Simulation summary

According to PET-OMAD-S (machine-learned potential), Hg₄SrAs₂ (space group #166) (-0.8% uniaxial strain along [11-20]) has a ΔE vs. the undeformed cell of -0.112 meV atom⁻¹ and an axial stress under uniaxial loading (tensile positive) of 0.186 GPa.

At the PET-MAD-S 1.6+D3(BJ) (machine-learned potential) level, K₂TeBr₄I₂ (space group #12) (-3% biaxial strain in the (010) plane, other dimensions held) shows a ΔE vs. the undeformed cell of 7.661 meV atom⁻¹ and an average in-plane stress (tensile positive) of -1.270 GPa.

At the DFT-PBEsol level, Zr₂NiS₄ (space group #8) (-3% uniaxial strain along [010]) shows a ΔE vs. the undeformed cell of 8.294 meV atom⁻¹ and an axial stress under uniaxial loading (tensile positive) of -4.763 GPa.

According to DFT-r2SCAN, TlSe-type InGaTe₂ (+1% uniaxial strain along [100]) has a ΔE vs. the undeformed cell of 0.228 meV atom⁻¹ and an axial stress under uniaxial loading (tensile positive) of 0.266 GPa.

At the PET-MAD-S 1.6 (machine-learned potential) level, NbCu₂CoAl₂ (space group #51) (+1% uniaxial strain along [010]) shows a ΔE vs. the undeformed cell of 0.539 meV atom⁻¹ and an axial stress under uniaxial loading (tensile positive) of 1.224 GPa.

At the DFT-PBEsol level, indium(III) oxide (space group #60) (+1.2% shear strain between [001] and [010]) shows a ΔE vs. the undeformed cell of 0.336 meV atom⁻¹ and a shear stress τ of 0.713 GPa.

At the MACE-MPA-0 (machine-learned potential) level, chromium monoxide (space group #131) (-2.4% biaxial strain in the (001) plane) (remark: doubtful: it relaxed to a cell whose proportions differ from the given one's by over 8%) shows a ΔE vs. the undeformed cell of 10.16 meV atom⁻¹ and an average in-plane stress (tensile positive) of -5.371 GPa.

At the DFT-r2SCAN level, Hf₂Zr₃N₄ (space group #164) (+3% biaxial strain in the (0001) plane) (remark: doubtful) shows a ΔE vs. the undeformed cell of 30.31 meV atom⁻¹.

According to DFT-PBEsol, La₈As₄Sb₃P (space group #139) (+3% uniaxial strain along [001]) has a ΔE vs. the undeformed cell of 11.24 meV atom⁻¹ and an axial stress under uniaxial loading (tensile positive) of 3.844 GPa.

According to PET-OMat-S (machine-learned potential), CrMnSb₂O₈ (space group #65) (+1.5% shear strain between [010] and [100]) has a ΔE vs. the undeformed cell of 0.247 meV atom⁻¹ and a shear stress τ of 0.488 GPa.

According to MACE-MPA-0 (machine-learned potential), Cu₃ZnAl₂ (space group #74) (-3.6% biaxial strain in the (001) plane) has a ΔE vs. the undeformed cell of 25.97 meV atom⁻¹ and an average in-plane stress (tensile positive) of -9.541 GPa.

At the Stillinger-Weber (force field) level, zinc telluride (space group #181) (-3.6% biaxial strain in the (11-20) plane) (remark: doubtful: it relaxed to a cell whose proportions differ from the given one's by over 8%) shows a ΔE vs. the undeformed cell of 21.00 meV atom⁻¹ and an average in-plane stress (tensile positive) of -3.837 GPa.

According to PET-MAD-S 1.6 (machine-learned potential), Sr₄SeTe₃ (space group #65) (+2.4% uniaxial strain along [100]) has a ΔE vs. the undeformed cell of 3.178 meV atom⁻¹ and an axial stress under uniaxial loading (tensile positive) of 1.183 GPa.

According to DFT-PBEsol, 87R-silicon carbide (+2.4% biaxial strain in the (11-20) plane, other dimensions held) has a ΔE vs. the undeformed cell of 20.54 meV atom⁻¹ and an average in-plane stress (tensile positive) of 12.66 GPa.

According to SevenNet-0 (machine-learned potential), chromium diboride (space group #166) (+2.4% biaxial strain in the (10-10) plane) has a ΔE vs. the undeformed cell of 10.50 meV atom⁻¹ and an average in-plane stress (tensile positive) of 9.166 GPa.

At the PET-OMAD-S (machine-learned potential) level, YLuH₂O₂S₂ (space group #6) (+2.4% biaxial strain in the (001) plane, other dimensions held) shows a ΔE vs. the undeformed cell of 7.593 meV atom⁻¹ and an average in-plane stress (tensile positive) of 3.340 GPa.

At the PET-MAD-S 1.6 (machine-learned potential) level, Cs4CdSc2Cl12 (space group R-3m) (+1.12% shear strain between [11-20] and [1-100]) shows a ΔE vs. the undeformed cell of 0.163 meV atom⁻¹ and a shear stress τ of 0.153 GPa.

At the DFT-r2SCAN level, RbLi₃S₂ (space group #12) (+1.5% biaxial strain in the (100) plane) shows a ΔE vs. the undeformed cell of 0.952 meV atom⁻¹ and an average in-plane stress (tensile positive) of 0.742 GPa.

According to DFT-r2SCAN, Ti3Si5C8 (space group P3m1) (-2% biaxial strain in the (11-20) plane) has a ΔE vs. the undeformed cell of 12.50 meV atom⁻¹ and an average in-plane stress (tensile positive) of -8.735 GPa.

At the DFT-r2SCAN level, SrCaAu₂Ga₂ (space group #164) (-1% uniaxial strain along [0001]) shows a ΔE vs. the undeformed cell of 0.424 meV atom⁻¹ and an axial stress under uniaxial loading (tensile positive) of -0.381 GPa.

At the DFT-PBEsol level, K2HgSiTe4 (space group I-42m) (-0.75% uniaxial strain along [001]) shows a ΔE vs. the undeformed cell of 0.268 meV atom⁻¹ and an axial stress under uniaxial loading (tensile positive) of -0.346 GPa.

At the MACE-MPA-0 (machine-learned potential) level, K₆OSe₂ (space group #164) (+1.5% shear strain between [1-100] and [0001]) shows a ΔE vs. the undeformed cell of 0.269 meV atom⁻¹ and a shear stress τ of 0.191 GPa.

At the r2SCAN+D3(BJ) level, C₆H₇N₃O₃ (space group #14) (+1.6% biaxial strain in the (001) plane, other dimensions held) shows a ΔE vs. the undeformed cell of 0.758 meV atom⁻¹ and an average in-plane stress (tensile positive) of 0.835 GPa.

At the MEAM (force field) level, Mn₃Co₂Ni₇ (space group #47) (-2.25% uniaxial strain along [100]) shows a ΔE vs. the undeformed cell of 2.418 meV atom⁻¹ and an axial stress under uniaxial loading (tensile positive) of -3.000 GPa.